Computed values

formula, space group, case, functional, remark, result
brookite TiO2 with 1 Al for Ti and 1 Cl for O in 8 formula units, -, "lowest arrangement found, stress-free", GGA-PBEsol, the same calculation in r2SCAN+rVV10 missed its lab check; these methods wrongly put other TiO2 phases below rutile; the brookite cell's phonons weren't tested, energy relative to the rutile phase -37.0 meV per formula unit
freestanding anatase (I41/amd) TiO₂ (100) slab with 8 cation layers, -, "2×1 lateral supercell (A = 72 Å²), top and bottom surfaces each carrying 7 H₂O", r2SCAN+rVV10, not checked against measurements, "mean bond length in cation layer 1 (counted from the surface, mean of both faces) 1.932 Å; mean bond length in cation layer 2 (counted from the surface, mean of both faces) 1.949 Å; mean bond length in cation layer 3 (counted from the surface, mean of both faces) 1.943 Å; mean bond length in cation layer 4 (counted from the surface, mean of both faces) 1.945 Å"
aqueous cleavage of the Si-N bond of Si(NH2)3-NHSiH3 (a cluster model of silicon nitride) by acetic acid, -, "microsolvated by 3 extra waters, 1 mol/L etchant, associative route", PBE0-D3(BJ)/SMD//B3LYP-D4, "this method missed its lab check; in ωB97M-V/SMD it lies below a neighboring minimum, so is no barrier from that side", "Gibbs energy of the fourth transition state relative to the separated reactants (H transfer, 25 °C) 19.0 kJ/mol; Gibbs energy of the fifth transition state relative to the separated reactants (H transfer, 25 °C) 23.1 kJ/mol"
a single Ru adatom on Ti(0001) under 3% of biaxial compression, -, -, r2SCAN+rVV10, this method missed its lab check on metal adatoms; the clean slab's structure differs between functionals, adsorption energy from the free atom (negative if bound) -6.661 eV
hydrogenated amorphous silicon carbonitride (SiCN:H) with 21% H (modelled as Si46N32C26H28), -, one Ne atom, transition-state theory on r2SCAN on r2SCAN+rVV10 geometries, "not checked against measurements; the glass is a bond-switching model; uncertain by an order of magnitude or more; a real film may be far more permeable; in some cells the top is approximate, as no saddle converged", "log10 of the permeability in mol/(m s Pa) (dilute gas, 25 °C, median over 5 cells) -32.8; log10 of the permeability in mol/(m s Pa) (dilute gas, 200 °C, median over 5 cells) -25.8; log10 of the permeability in mol/(m s Pa) (dilute gas, 400 °C, median over 5 cells) -22.3"
"TiN(111), with a full layer of O in the places of the next N, and H on one O in three", -, "reaction O-H* + HfCl4 → O-HfCl3* + HCl (first ligand exchange), A = 0.93 nm² per surface cell", r2SCAN+rVV10, -, Bader charge of the reacting O atom at the transition state -1.30 e; Bader charge of the reacting H atom at the transition state 0.43 e; Bader charge of the reacting Hf atom at the transition state 2.53 e; Bader charge of the reacting Cl atom at the transition state -0.43 e
4H-CSi, -, "Oᵢ-Al_Si pair, 4H polytype, charge 0, spin 1/2, on the quasi-cubic site of Si, about Cs symmetry, nucleus: Al with 1 O at 1.86 Å and 4 C at 1.93 to 2.36 Å, part of the defect, 2.36 Å from the atom with the most spin", PBEsol on HSE06 geometries, -, quadrupole coupling eQVzz/h of ²⁷Al 19.8 MHz; net spin on the atom (in its Voronoi cell) 0.019 electrons
F dopant at the O site of amorphous In-Ga-O with cation ratio In:Ga = 1:2, -, "O site whose first shell was Ga (1.93, 1.95, 1.97 Å) and In (2.15 Å), electron chemical potential at the CBM, atomic chemical potentials set by ½F₂ and ½O₂", r²SCAN, "a learned potential made the glass; not checked against measurements; one site in one model; may include the glass's own relaxation; the ion has left its site, so it's more like an interstitial near a neutral vacancy", formation energy (charge -1) 0.49 eV
wurtzite-type Al₀.₈₃Sc₀.₁₇N with charge-balanced vacancy concentrations of 2.08% on the cation sublattice and 2.08% on the N sublattice, -, "σ = 0, single SQS configuration, Al₃₉Sc₈N₄₇", r²SCAN, -, longitudinal sound speed along c at open circuit 9.45 km/s
tetragonal HfO₂ (P42/nmc) whose cation sites are 12.5% Y and 6.25% Ti and whose O sites are 3.12% vacant for charge compensation, -, "σ = 0, single SQS configuration, Hf₂₆Y₄Ti₂O₆₂", r²SCAN, "not checked against measurements; the tetragonal cell is distorted, and is tetragonal only on average", shortest edge of the pseudocubic cell 5.086 Å; middle edge of the pseudocubic cell 5.125 Å; longest edge of the pseudocubic cell 5.132 Å
NH₂⁺ formation by elimination of neutral HfCl₂ from gas-phase HfCl₂(NH₂)⁺, -, -, ωB97M-V//ωB97X-D3(BJ), not checked against measurements, dissociation energy at 0 K 8.44 eV
Cl-terminated Si(001)-(2×1) with rebonded SB steps, -, "reaction H2(g) + Cl* → H* + HCl(g) (exchange with a surface group; the two bonds swap partners) at a surface Si atom that is rebonded to a step, A = 4.73 nm² per surface cell", RPBE//r2SCAN+rVV10, not checked against measurements; includes a rearrangement after desorption, "overall barrier (largest rise from any state to a later one, desorption included) 2.28 eV"
"Si0.5Ge0.5(100)-(2×1), with one H on each dimer atom", -, "etch step (*Ge)Si(OH)3 + H2O(g) → *GeH + Si(OH)4(g) (H2O breaking the last Si-Ge back bond; once the site has reacted with 2 H2O), at the Si that starts bonded to O at 1.63, O at 1.64, O at 1.64 and Ge at 2.39 Å, whose 2.39 Å bond breaks, 1.22 nm² cell", r2SCAN+rVV10, this method missed its lab check on barriers; one random arrangement of the alloy, activation barrier (from the adsorbed state) 1.13 eV; transition-state energy (relative to the separated reactants) 0.66 eV
amorphous indium-zinc oxide (1:1 In:Zn), -, "In atom (bonded to 5 O and 1 H; to 6 O without the defect; 1.95 Å from the defect) at an O vacancy holding one H (charge -1; as H on metal; the missing O was bonded to 3 In and 1 Zn; nearest metals In at 1.7 Å, In at 2.3 Å, In at 2.5 Å, In at 2.5 Å and Zn at 3.5 Å)", r²SCAN, "such values missed their lab check, which had only other elements; a learned potential made the glass; it may ionize in a larger cell; metals trap two of the electrons, and in HSE06 such forms are almost never as stable as charge +1", quadrupole coupling C_Q of ¹¹⁵In 111 MHz; field-gradient asymmetry η 0.54
single gas-phase pair of neutral K and Re atoms, -, "lowest potential curve found, separated-atom asymptote set to zero", scalar-relativistic LDA, "not checked against measurements; lacks spin-orbit coupling, which matters here", interaction energy (1.6 Å apart) 9.502 eV; interaction energy (1.8 Å apart) 3.585 eV; interaction energy (2 Å apart) 1.545 eV; interaction energy (2.2 Å apart) 0.407 eV; interaction energy (2.4 Å apart) -0.267 eV; interaction energy (2.6 Å apart) -0.644 eV
beta-N₄Si₃, "P6₃/m, No. 176", "B_Si-B_Si pair, lowest formation energy configuration for each q", HSE, not checked against measurements, "relaxation volume (charge -1, Fermi level at the valence band top) -13.4 Å³; relaxation volume (charge -1, Fermi level at the conduction band bottom) -15.6 Å³"